Calculated properties

PtZnBi intermetallic (#216), (111) facet; r²SCAN; surface formation energy: 0.65 J m-2